formula & space group & functional & remark & result \\
\hline
Al$_2$InB$_3$P$_3$Sb$_3$ & P31m, No. 157 & PBEsol+D3 & - & V/N 20 A^3/atom \\
CrPd9Au2 & P4/mmm & r²SCAN & not the ground state & a-axis lattice constant 3.930 Å; c 11.85 Å \\